shorted SrRuO3(001)/PbTiO3(001)/SrRuO3(001) MFM stack (tetragonal P4mm ferroelectric, RuO2 electrode termination), 17 cation planes thick, ending in PbO, cubic perovskite SrRuO3 strained to fit the film, abrupt single-domain model, at the interface that the polarization points toward | r2SCAN+rVV10 (remark: not checked against measurements) | surface density of contacts between the film's O and the electrode's Ru 6.6 per nm² | minimum distance between O in the film and Ru in the electrode 2.11 Å | mean contact distance d(O_film–Ru_electrode) 2.11 Å | surface density of contacts between the film's Pb and the electrode's Ru 26.6 per nm² | minimum distance between Pb in the film and Ru in the electrode 3.27 Å | mean contact distance d(Pb_film–Ru_electrode) 3.27 Å
GaN, O incorporated on the N sublattice neighboring a vacancy on the Ga sublattice, charge +1, spin 3/2, about Cs symmetry, nucleus: Ga with 4 N at 1.93 to 1.95 Å, 1.94 Å from the atom with the most spin, mean of 2 alike | r2SCAN on HSE06 geometries (remark: a state with opposed spins is lower; the ground state is unsure; the isotropic part lacks core polarization; in a test radical the isotropic part was over 25% off the all-electron value) | isotropic hyperfine parameter a(⁶⁹Ga) -35.3 MHz | Ga-69 dipolar hyperfine constant A_dip (A∥ = A_iso + 2A_dip) 0.46 MHz
monoclinic ZrO2 [P21/c], C on O's site, charge -1, spin 1/2, on the O site with 4 Zr at a mean 2.21 Å, about C1 symmetry, nucleus: O with 3 Zr at 2.05 to 2.17 Å, 2.96 Å from the atom with the most spin | PBEsol on HSE06 geometries (remark: this charge is never the stable one) | isotropic ¹⁷O HFCC -5.30 MHz | b(¹⁷O) in A∥ = a + 2b -3.88 MHz | ¹⁷O quadrupole coupling constant -0.55 MHz | net spin within the atom's Voronoi cell 0.026 electrons
AlN, migration of the Ni interstitial, path: the lowest for long-range travel within one plane, charge 0 | r²SCAN (remark: not checked against measurements) | minimum eigenvalue of ΔPij = Pij(saddle) − ⟨Pij(ground state)⟩, averaged over orientations, P being the elastic dipole tensor (positive for expansion) -2.9 eV | ΔP2 (ΔP1 ≤ ΔP2 ≤ ΔP3), principal values of the saddle-point elastic dipole minus the orientation-averaged ground-state dipole, positive = expansive 2.4 eV | largest principal value of the saddle-point elastic dipole tensor relative to the orientationally averaged ground-state dipole tensor (positive for lattice expansion) 4.5 eV
amorphous 1:3:2 indium-gallium-zinc oxide, In atom (neighbours O at 2.05, 2.09, 2.10, 2.15 and 2.32 Å; nearest metal In at 3.20 Å; 4.94 Å from the defect) at an O vacancy (charge +1; the missing O was bonded to 2 Ga and 1 Zn; nearest metals Ga at 1.8 Å, Ga at 1.8 Å, Zn at 2.1 Å, Ga at 2.9 Å and Zn at 3.5 Å) | HSE06 on r2SCAN geometries (remark: not checked against measurements; a learned potential made the glass; this method's Ga and In couplings were 30 to 70% too small in two measured radicals; the isotropic part lacks core polarization; this form is never the stable one in HSE06) | isotropic hyperfine interaction with the indium-115 nucleus 24.1 MHz | ¹¹⁵In A-tensor principal value (smallest by absolute value) 22.9 MHz | ¹¹⁵In A-tensor principal value (middle by absolute value) 23.0 MHz | principal hyperfine parameter Aii of ¹¹⁵In (largest in magnitude) 26.5 MHz
Al7ScN8 [Cm, no. 8], Zn in an interstitial position, an ordered alloy | HSE06 (remark: a lower state may be missing; this method missed its lab check) | most positive stable charge state 2 e
single gas-phase pair of neutral Ag and Pt atoms, lowest electronic state found, relative to the separate atoms | scalar-relativistic PBE0 (remark: not checked against measurements) | interatomic potential energy U(r) at r = 0.4 Å 8140.3 eV | interatomic potential energy U(r) at r = 0.45 Å 5647.9 eV | interatomic potential energy U(r) at r = 0.5 Å 4037.0 eV | interatomic potential energy U(r) at r = 0.6 Å 2213.6 eV | interatomic potential energy U(r) at r = 0.7 Å 1269.7 eV | interatomic potential energy U(r) at r = 0.8 Å 741.6 eV
SiC adsorbed on Si-terminated Mo3Si(110) | RPBE//rev-vdW-DF2 (remark: the same calculation in rev-vdW-DF2 missed its lab check) | formation energy referenced to gas-phase CH4, SiH4 and H2 2.01 eV